Computed values

When the etch step (*Si)SiF3 + HF(g) + H2O(g) → *SiH + H2O(g) + SiF4(g) (HF breaking the last Si-Si back bond, with H2O as the proton's relay) on (111) surface of silicon with every outermost atom terminated by a single hydrogen atom (cell area 1.15 nm²) is calculated with rev-vdW-DF2//r2SCAN+rVV10 (remark: not checked against measurements), the co-adsorption energy of the two reactant molecules (negative if bound) is -0.76 eV, the ΔE$_{rxn}$ with reactants and products at infinite separation is -1.03 eV, the reaction energy from separated reactants to adsorbed products is -1.32 eV and the ΔE for desorbing both volatile reaction products is 0.29 eV.

When the etch step (*O)2HfF2 + HF(g) + H2O(g) → (*O)HfF3 + *OH + H2O(g) (HF breaking the Hf-O back bond, with H2O as the proton's relay; once the site has reacted with 1 HF; Hf in place of the reacting Si atom; the site also has a dative bond to *OH) on low-cristobalite SiO$_{2}$(101) carrying 4.9 single silanol (≡Si–OH) sites per nm² (cell area 1.63 nm²) is calculated with HSE06-D3(BJ)//r2SCAN+rVV10 (remark: not checked against measurements), the co-adsorption energy of the two reactant molecules (negative if bound) is -1.43 eV, the ΔE$_{rxn}$ with reactants and products at infinite separation is -0.45 eV, the reaction energy from separated reactants to adsorbed products is -0.96 eV and the desorption energy E$_{des}$ of the volatile product is 0.51 eV.

When the etch step (*N)2GeF2 + HF(g) + H2O(g) → (*N)GeF3···*NH + H2O(g) (HF adding across the Ge-N back bond, with H2O as the proton's relay; once the site has reacted with 1 HF; Ge in place of the reacting Si atom; the site also has a dative bond to *NH2) on β-Si$_{3}$N$_{4}$(0001) surface with 6.0 NH$_{2}$ groups and 6.0 NH groups per nm² (cell area 1.50 nm²) is calculated with HSE06-D3(BJ)//r2SCAN+rVV10 (remark: not checked against measurements; a lower adsorbed state, with the proton already passed, may exist), the co-adsorption energy of the two reactant molecules (negative if bound) is -1.20 eV.